We ran SCAN on HfZr2TiS8 in Pmm2 and found that its largest spin moment on one atom is 0.134 μB.
We ran PBE on Sc3GaN4 in Pm-3m and found that its shear modulus (Hill average) is 140.1 GPa, its Young's modulus (Hill average) is 338.7 GPa, its elastic constant C11 is 352.0 GPa, its elastic constant C12 is 114.4 GPa, its elastic constant C44 is 156.5 GPa and its Poisson's ratio (Hill average) is 0.208.
We ran PBEsol on Cd2HfSnO6 in P4/m and found that its formation energy is -1.90 eV/atom.
We ran LDA on W2MoGeSi5 in Fmm2 (ε_biax = +0.8% in the (001) plane) and found that its energy relative to the unstrained cell is 2.619 meV/atom and its mean in-plane stress, positive in tension is 4.008 GPa.